pre-reactive complex for gas-phase ligand exchange between BBr2CH3 and Al(CH3)3 to form BBr(CH3)2 and Al(CH3)2Br, singlet; ωB97X-D3(BJ); r_Al–Br (bond formed during the reaction): 3.49 Å; MBO(Al–Br) for the bond formed during the reaction: 0.05